Calculated properties

MACE-MPA-0 (machine-learned potential) predicts that monoclinic Hf2WTiC4(010) (#12) (7.9 Å thin film) has a surface energy of 2.97 J/m². DFT (PBE) predicts that a sheet of BaCa3Bi4S8F4 has a mean distance to the nearest neighbour of 2.529 Å, a height between the outermost atoms of 11.32 Å, a lattice constant a of 5.660 Å, a mean distance from Ca to its 4 nearest neighbours of 2.376 Å and a mean distance from Ba to its 4 nearest neighbours of 2.655 Å. PBE+D3(BJ) predicts that trigonal Ga2NP (#156) has a density of states within about 0.2 eV of the Fermi level of 0.080 states/eV per atom. PET-MAD-S 1.6 (machine-learned potential) gives B1 barium monotelluride(110) (12.5 Å thin film) a surface energy of 0.59 J/m². hybrid DFT (HSE06) predicts that N replacing O (6-fold site) in tetragonal Sr2ZrTiO6 (#87) (16.7% N substitution) has a calculated widest gap near the Fermi level of 0.730 eV, a net spin moment of the cell of 1 μB and a largest spin moment on one atom of 0.619 μB. DFT (PBEsol) predicts that the (110) surface of Ti (Fm-3m) (11.5 Å film) has a calculated band gap of 0.00 eV. Experiment gives bulk Ti (hexagonal) a band gap of 0 eV (a metal, no gap). RPBE predicts that Bi substituting for Hf (site 1 of 2) in Hf3ZrO8 (I-42m) (1 in 6) has a net spin moment of the cell of 1 μB and a largest spin moment on one atom of 0.128 μB. WC predicts that a 2D sheet of Ga2TeSe (remark: doubtful) has an ionization energy of 5.50 eV. HSE06@PBE gives Hf4S3Se5 (Cm) a calculated smallest direct gap of 1.162 eV. vdW-DF-cx predicts that In replacing Sn (site 2 of 2) in rhombohedral RbSn2P3O12 (#148) (1 out of 4) has a calculated widest gap near the Fermi level of 3.325 eV and a calculated gap between filled and empty levels of 0.000 eV. DFT (PBE) gives InGa2P3 (Cmc21) an energy of mixing from GaP and InP in the P63mc structure of 7.272 meV/atom. PET-OMAD-S (machine-learned potential) gives orthorhombic TiCu2 (#63) a formation energy of -0.12 eV per atom. DFT (PBEsol) predicts that hexagonal EuAg2Au3 (#191) has a volume of 20.3 Å³ per atom. SevenNet-l3i5 (machine-learned potential) gives S replacing N (site 3 of 8) in monoclinic SnGeSi4N8 (#6) (1 out of 16) a substitution energy of 2.43 eV. DFT (r2SCAN) predicts that a (10-10)-oriented film of niobium hemicarbide (roughly 8 Å in thickness, outermost Nb sites occupied by Ta) has a density of states within about 0.2 eV of the Fermi level of 0.820 states/eV per atom. DFT (PBE) predicts that Heusler TiRu2Al (#225) (remark: doubtful) has a density of states within about 0.4 eV of the Fermi level of 0.727 states/eV per atom. r2SCAN+D3(BJ) gives a neutral Nb monovacancy (site 2 of 2) in orthorhombic Nb2MoReS8 (#25) (24-atom host supercell, chemical potentials taken from the elemental phases) a formation energy of 7.94 eV. DFT (PBEsol) predicts that hexagonal Al3GaPN3 (#186) has an electron effective mass of 0.19 electron masses. DFT (LDA) predicts that Ag replacing Pd (8-fold site) in hexagonal CaPd5 (#191) (1 out of 30) (remark: doubtful: it includes the strain energy of another functional's geometry) has a substitution energy of 0.27 eV. DFT (PBEsol) predicts that a neutral P monovacancy (site 1 of 2) in α-cadmium diphosphide (supercell of 24 atoms) (remark: doubtful: the moment doesn't fit the electron count, so bands are partly filled on this k-mesh) has a net spin moment of the cell of 0.637 μB and a largest spin moment on one atom of 0.088 μB. DFT (r2SCAN) predicts that Ag replacing Cu (3-fold site) in covellite copper(II) sulphide (16.7% Ag substitution) has a density of states within about 0.4 eV of the Fermi level of 0.311 states/eV per atom. DFT (LDA) gives a neutral Sn-on-Se antisite defect in trigonal Sn2GeSeTe2 (#156) (24-atom host supercell, chemical potentials taken from the elemental phases) (remark: doubtful) a formation energy of 1.43 eV. DFT (PBEsol) gives the (001) surface of orthorhombic PtSi (Pnma) (12.0 Å film) a density of states within about 0.2 eV of the Fermi level of 0.300 states/eV per atom. DFT (PBE) predicts that a neutral native Si interstitial in monoclinic silicon(IV) oxide (#5) (supercell of 24 atoms) has a largest shift of a host atom of 1.535 Å. DFT (PBEsol) gives Br replacing Se in a sheet of TaWS3Se (16.7% Br substitution) (remark: doubtful) a work function of 5.43 eV. DFT (PBEsol) gives tetragonal NiFe(110) (#123) (3.4 Å thin film) a magnetic moment of 1.77 μB per atom. DFT (PBEsol) predicts that a (001)-oriented film of titanium disilicide (roughly 8 Å in thickness, outermost Ti sites occupied by Zr) has a calculated band gap of 0.00 eV. DFT (PBEsol) predicts that cubic cesium trifluorozincate (#221) has a lattice constant a of 4.197 Å, a density of 5.732 g/cm³, a mean distance to the nearest neighbour of 2.273 Å and a mean distance from Zn to its 6 nearest neighbours of 2.099 Å. SevenNet-l3i5+D3(BJ) (machine-learned potential) predicts that trigonal GdY2N3 (#164) has a volume of 14.7 Å³ per atom. r2SCAN+rVV10+SOC predicts that orthorhombic TiNbB2(010) (#38) (8.2 Å thin film) (remark: doubtful: it includes the strain energy of another functional's geometry) has a surface energy of 3.99 J/m². hybrid DFT (HSE06) gives F replacing O (site 4 of 5) in orthorhombic AlPb2TaO6 (#25) (8.33% F substitution) a calculated widest gap near the Fermi level of 2.251 eV and a calculated gap between filled and empty levels of 0.000 eV. DFT (PBEsol) gives trigonal Sn2Si5Ge (#156) a density of states within about 0.4 eV of the Fermi level of 0.077 states/eV per atom.